{"compound": "tetragonal Li4SeS", "space_group": "P4/mmm", "method": "HSE06+D3(BJ)", "remark": "doubtful: it includes the strain energy of another functional's geometry", "alloy formation enthalpy from the Fm-3m parent compounds Li2S and Li2Se [meV/atom]": 6.698}